Computed values

Co₃Pd (I4/mmm) | r²SCAN | Pd-site Vzz: -0.22 ×10²¹ V/m² | ηQ(Pd): 0.00 | abs(CQ) for Pd: 3.57 MHz | position of the highest-frequency peak in the palladium NQR spectrum: 1.07 MHz